Simulation summary

According to HSE06 ΔSCF, an O atom (bonded to 2 Si at 1.64 to 1.66 Å with an angle of 144°; 3.7 Å from the defect's centre; 0.4 Å into the Si from the interface) at a Si dangling bond (backed by three Si, a model of the Pb1 centre) with added S (charge +1; at the interface) in a stack of (001)Si/SiO2 structure (remark: atoms' shifts narrowly missed their lab check; one small model of the interface; includes this model's interface dipole) has an oxygen 1s binding energy minus its average over the interior of the amorphous SiO2 lacking the defect of -0.83 eV. At the HSE06 ΔSCF on r2SCAN geometries level, the O atom (of those within 4 Å) whose 1s level changes most at an O vacancy holding one H (charge +1) in amorphous GaZnO_x (Ga/Zn = 1/1) (remark: not checked against measurements; a learned potential made the glass; without the cell's charged background, about 0.2 eV higher per unit of positive charge; some sites include a lasting rearrangement of the glass) shows an avg. ΔBE(O 1s) (24 sites, vs. mean O BE of the defect-free film) of 0.31 eV, an O 1s core-level binding energy shift relative to the O average in the defect-free film (minimum over 24 sites) of -0.57 eV, an O 1s core-level binding energy shift relative to the O average in the defect-free film (maximum over 24 sites) of 0.93 eV, an average O 1s BE shift for the 9 sites with 2 Ga and 1 Zn nearest neighbors (vs. the O mean in the defect-free film) of 0.30 eV, an average O 1s BE shift for the 6 sites with 2 Ga and 2 Zn nearest neighbors (vs. the O mean in the defect-free film) of 0.44 eV and a mean shift in O 1s core-electron binding energy (ΔCEBE) across the 4 sites whose first coordination shell is 3 Ga, measured from the O average in the defect-free film of 0.55 eV. According to HSE06 ΔSCF, an O atom (bonded to 4 Ga at 1.97 to 2.19 Å; 0.1 Å from the defect's centre; 1.5 Å into the GaN from the interface at the Ga face (0001) of GaN) at an N vacancy (charge +1; 1.5 Å into the GaN from the interface at the Ga face (0001) of GaN) in a stack of Al2O3/GaN(0001) interface (remark: atoms' shifts narrowly missed their lab check; one small model of the interface; the glass has partly ordered; includes a wider rearrangement of the stack; atoms move off their sites; includes this model's interface dipole) has an oxygen 1s binding energy minus its average over the interior of the amorphous Al2O3 lacking the defect of 0.27 eV. According to PBEsol ΔSCF on HSE06 geometries, an O atom (bonded to 3 Hf at 1.99 to 2.68 Å; 2.5 Å from the defect's centre; 3.3 Å into the amorphous HfO2 from the SiO2/HfO2 interface nearest the channel's upper face) at an O vacancy (charge 0; 1.6 Å into the amorphous HfO2 from the SiO2/HfO2 interface nearest the channel's upper face) in a stack of HfO2 on SiO2/Si(001) (remark: atoms' shifts narrowly missed their lab check; one small model of the interface; atoms move off their sites; the defect has rebonded away from its first site; a final state kept from drawing electrons into an empty level; without the defect, a final state kept from drawing electrons into an empty level) has an O 1s binding energy shift with respect to the same atom without the defect of -0.76 eV, an initial-state contribution to the O 1s core-level shift relative to the same atom without the defect of -0.68 eV and a final-state relaxation contribution to the O 1s BE shift vs. the same atom with no defect of -0.08 eV. According to HSE06 ΔSCF on r2SCAN geometries, an O atom (neighbours In at 2.11 Å (which has 5 O), In at 2.16 Å (5 O), In at 2.19 Å (6 O), In at 2.31 Å (6 O); 2.42 Å from the defect) at an O vacancy (charge 0; the missing O was bonded to 4 In; nearest metals In at 2.0 Å, In at 2.0 Å, In at 2.5 Å, In at 2.6 Å and In at 3.3 Å) in amorphous In-Zn oxide (In:Zn = 2:1) (remark: not checked against measurements; a learned potential made the glass; it may ionize in a larger cell; includes a lasting rearrangement of the glass) has a XPS chemical shift ΔEb of the O 1s level relative to its mean in the defect-free film of 0.04 eV. At the HSE06 ΔSCF on r2SCAN geometries level, an O atom (of a hydroxyl; neighbours Ga at 1.98 Å (which has 4 O), In at 2.17 Å (6 O); H at 0.978 Å; 0.98 Å from the defect) at interstitial H (charge -1; as a hydroxyl; nearest metals Ga at 2.4 Å, In at 2.5 Å, In at 2.8 Å, In at 3.0 Å and In at 3.6 Å) in amorphous 3:2:1 indium-gallium-zinc oxide (remark: a learned potential made the glass; it may ionize in a larger cell; metals trap two of the electrons, and in HSE06 such forms are almost never as stable as charge +1; without the cell's charged background, about 0.2 eV higher per unit of positive charge) shows a XPS chemical shift ΔEb of the O 1s level relative to its mean in the defect-free film of 2.07 eV. According to r2SCAN ΔSCF on r2SCAN+rVV10 geometries, an O atom (in C2H6InO; bonded to H and In, and to Zn of the surface) of the adsorbed product of the step O-InEt2* + H2O → O-InEt(OH)* + C2H6 (earlier: InEt3 binds at O-H and loses Et as C2H6) on hydroxylated wurtzite ZnO(0001) (5.6 bridging OH/nm²) (coverage 0.92 per nm²) (remark: not checked against measurements; the slab has an unscreened polarization field; the product may have lower forms) has a ΔEB(O 1s) relative to O bound to 2 H in H2O(g) of -5.25 eV, a ΔBE_initial(O 1s) vs. O bonded to 2 H in H2O(g) of -1.70 eV and a final-state effect on the O 1s core-electron binding energy shift from O bonded to 2 H in gaseous H2O of -3.55 eV. According to LAK ΔSCF on r2SCAN geometries, an O atom (of a hydroxyl; neighbours Zn at 2.02 Å (which has 4 O), In at 2.31 Å (6 O), In at 2.33 Å (6 O); H at 0.968 Å; 0.97 Å from the defect) at an O vacancy holding two H (charge +2; as one H on metal and a hydroxyl; the missing O was bonded to 2 Ga and 1 Zn; nearest metals Ga at 1.8 Å, Zn at 1.9 Å, Ga at 2.8 Å, Ga at 3.2 Å and In at 3.5 Å) in amorphous 10:1:1 indium-gallium-zinc oxide (remark: a learned potential made the glass; without the cell's charged background, about 0.2 eV higher per unit of positive charge) has a XPS chemical shift ΔEb of the O 1s level relative to its mean in the defect-free film of 1.97 eV.